Q: What does optB88-vdW give for lead at the antimony position (PbSb) (site 2 of 2) in a sheet of ordered Sb2S1.5Te1.5 (1 in 8) (remark: doubtful)?
A: The WF is 5.8 eV.

Task: estimate the DFT (PBEsol) result for the (100) surface of C54 TiGe2 in Fddd (6.2 Å film).
Answer: WF 4.1 eV

Task: estimate the DFT (PBE) result for a SnIn(010) slab in C2/m, no. 12 (5.1 Å film).
Answer: WF 4.0 eV

Task: estimate the DFT (PBEsol) result for a slab cut parallel to the (100) plane of GeO2 (about 11 Å thick, with S for the outermost O) (remark: doubtful).
Answer: WF 5.2 eV

Task: estimate the WC result for a rutile-type IrO2(001) slab (7.9 Å film).
Answer: WF 5.1 eV

Q: What does DFT-LDA give for a nanosheet of TaInS2Se2 in Pm, no. 6 (3 layers) (remark: doubtful)?
A: The WF is 5.8 eV.

Task: estimate the r2SCAN meta-GGA result for a BiSn3Ni3(010) slab in Cm, no. 8 (6.1 Å film).
Answer: WF 4.4 eV

Task: estimate the DFT (PBEsol) result for a rock-salt InN(001) slab (4.7 Å film) (remark: doubtful).
Answer: WF 4.3 eV

Task: estimate the DFT (PBEsol) result for a nanosheet of NbSTe in R3m, no. 160 (1 layer) (remark: doubtful).
Answer: WF 4.9 eV

Task: estimate the DFT (PBE) result for a (10-10) slab of sederholmite (NiSe) (9.4 Å film).
Answer: WF 5.0 eV

Q: What does DFT (PBEsol) give for the (010) surface of FeNiB2 in Pmc21 (3.9 Å film)?
A: The WF is 5.3 eV.

Task: estimate the optB88-vdW result for a nanosheet of ordered NiSe0.5Te0.5 in R3m, no. 160 (2 layers) (remark: doubtful).
Answer: WF 5.0 eV

Q: What does DFT (PBEsol) give for an Al2NiCo(010) slab in Pmc21, no. 26 (4.9 Å film)?
A: The WF is 3.8 eV.

Q: What does DFT (PBE) give for an ε-CoSi(001) slab (6.6 Å film)?
A: The WF is 4.4 eV.
Experiment gives CoSi (P213) a work function of 4.87 eV (polycrystal).

Q: What does DFT (PBE) give for a Ni2Pt(010) slab in P21/m, no. 11 (6.7 Å film)?
A: The WF is 4.7 eV.

Task: estimate the DFT (PBE) result for a CdAg2(001) slab in Immm, no. 71 (9.0 Å film).
Answer: WF 4.2 eV